Simulation summary

DFT-HSE06 predicts that Ge$_3$STe$_5$ in #156 (using the Zr$_3$STe$_5$ cell parameters) has a D(E) averaged from about 0.2 eV below to about 0.2 eV above E$_F$ of 0.421 states/eV per atom. DFT-HSE06 gives intermetallic HfTiTa$_4$ in #216 (using the HfZrTa$_4$ cell parameters) a D(E) averaged from about 0.2 eV below to about 0.2 eV above E$_F$ of 2.128 states/eV per atom. DFT-PBEsol gives IrNiSi (iridium nickel silicide) in #131 a D(E) averaged from about 0.2 eV below to about 0.2 eV above E$_F$ of 0.426 states/eV per atom, a G$_{Hill}$ of 80.31 GPa, a VRH Young's modulus of 216.1 GPa, an elastic stiffness constant C$_{11}$ of 322.4 GPa, an elastic stiffness constant C$_{12}$ of 213.6 GPa and an elastic stiffness constant C$_{13}$ of 156.9 GPa. SCAN predicts that Ag$_3$Te$_2$ (silver telluride) in #99 has a D(E) averaged from about 0.2 eV below to about 0.2 eV above E$_F$ of 0.459 states/eV per atom. HLE17 predicts that FeVF$_6$ (iron vanadium fluoride) in #225 (using the FeNbF$_6$ cell parameters) (remark: doubtful: the cells may be in different spin or electronic states, so their differences needn't come from the stated change) has a D(E) averaged from about 0.2 eV below to about 0.2 eV above E$_F$ of 1.650 states/eV per atom and a DOS spin polarization near E$_F$ of 24.25 %. DFT-PBEsol predicts that intermetallic AgCu$_2$Ga in #123 has a D(E) averaged from about 0.2 eV below to about 0.2 eV above E$_F$ of 0.292 states/eV per atom, a Fermi velocity averaged over the Fermi surface of 10.68 10⁵ m/s, a G$_{Hill}$ of 36.00 GPa, a VRH Young's modulus of 99.20 GPa, an elastic stiffness constant C$_{11}$ of 173.5 GPa and an elastic stiffness constant C$_{12}$ of 99.47 GPa. DFT-PBEsol predicts that Zr2C in P-3m1 (on the lattice of Nb2C) has a D(E) averaged from about 0.2 eV below to about 0.2 eV above E$_F$ of 0.722 states/eV per atom and a Fermi velocity averaged over the Fermi surface of 3.458 10⁵ m/s. DFT-r2SCAN gives TaMo2N in C2/m (on the lattice of TaV2N) a D(E) averaged from about 0.2 eV below to about 0.2 eV above E$_F$ of 0.472 states/eV per atom and a Fermi velocity averaged over the Fermi surface of 5.846 10⁵ m/s. DFT-PBEsol predicts that Sn$_9$Si (tin silicide) in #160 has a D(E) averaged from about 0.2 eV below to about 0.2 eV above E$_F$ of 0.074 states/eV per atom. DFT-HSE06 gives Al5N3P2 in R3m a D(E) averaged from about 0.2 eV below to about 0.2 eV above E$_F$ of 0.023 states/eV per atom. r2SCAN+rVV10 gives LaNiGe (lanthanum nickel germanide) in #109 a D(E) averaged from about 0.2 eV below to about 0.2 eV above E$_F$ of 0.713 states/eV per atom. r2SCAN+rVV10 predicts that δ-Al$_3$Ni$_2$ in #164 (-3% [11$\bar{2}$0] uniaxial strain, lateral dimensions fixed) has a D(E) averaged from about 0.2 eV below to about 0.2 eV above E$_F$ of 0.235 states/eV per atom. DFT-r2SCAN predicts that Zr6Ga2Al in P-62m has a D(E) averaged from about 0.2 eV below to about 0.2 eV above E$_F$ of 1.087 states/eV per atom. DFT-PBEsol gives intermetallic Sc$_2$Au$_4$ZnGa in #123 (using the Sc$_2$Rh$_4$ZnGa cell parameters) a D(E) averaged from about 0.2 eV below to about 0.2 eV above E$_F$ of 0.414 states/eV per atom. DFT (LDA) gives Ba2IrZnO6 in Fm-3m (+2% (001) biaxial strain, out-of-plane dimension fixed) (remark: not the ground state) a D(E) averaged from about 0.2 eV below to about 0.2 eV above E$_F$ of 0.600 states/eV per atom, a DOS spin polarization near E$_F$ of 17.24 % and a maximum spin magnetic moment on a single atom of 1.055 μ_B. r2SCAN+SOC gives intermetallic SrMg$_2$PtPb in #107 a D(E) averaged from about 0.2 eV below to about 0.2 eV above E$_F$ of 0.550 states/eV per atom. TM gives In2AsAlSb4 in Pm a D(E) averaged from about 0.2 eV below to about 0.2 eV above E$_F$ of 0.072 states/eV per atom. SCAN gives intermetallic ZrNbAl in #194 a D(E) averaged from about 0.2 eV below to about 0.2 eV above E$_F$ of 0.418 states/eV per atom. HSE06+D3(BJ) gives PtTa$_2$S$_4$Se$_2$ in #12 a D(E) averaged from about 0.2 eV below to about 0.2 eV above E$_F$ of 0.123 states/eV per atom. DFT-HSE06 predicts that W$_2$CSi in #44 has a D(E) averaged from about 0.2 eV below to about 0.2 eV above E$_F$ of 0.191 states/eV per atom and a Fermi velocity averaged over the Fermi surface of 5.342 10⁵ m/s. DFT-PBEsol gives ScAl$_2$Si$_2$ (scandium aluminum silicide) in #164 a D(E) averaged from about 0.2 eV below to about 0.2 eV above E$_F$ of 0.363 states/eV per atom. DFT-PBEsol gives NiAs-type SnCu in #194 (+2.4% (10$\bar{1}$0) biaxial strain, out-of-plane dimension fixed) a D(E) averaged from about 0.2 eV below to about 0.2 eV above E$_F$ of 0.343 states/eV per atom, a Fermi velocity averaged over the Fermi surface of 11.38 10⁵ m/s, a strain-induced change in total energy of 12.92 meV/atom and a ⟨σ$_∥$⟩ (tension positive) of 4.442 GPa. DFT-HSE06 gives Zr$_4$SeS in #187 (remark: doubtful: the average over energy may be far from the value at the Fermi level itself, and can even change the other way) a D(E) averaged from about 0.2 eV below to about 0.2 eV above E$_F$ of 0.388 states/eV per atom. DFT-r2SCAN predicts that intermetallic MnFe in #65 has a D(E) averaged from about 0.2 eV below to about 0.2 eV above E$_F$ of 0.705 states/eV per atom, a DOS spin polarization near E$_F$ of -54.51 % and a maximum spin magnetic moment on a single atom of 3.700 μ_B.